{"formula": "cubic Fe2Pt", "sg": "Fd-3m", "case": "Ag_Pt, 1 of 8 replaced", "xc": "DFT (PBEsol)", "substitution energy [eV]": 1.13}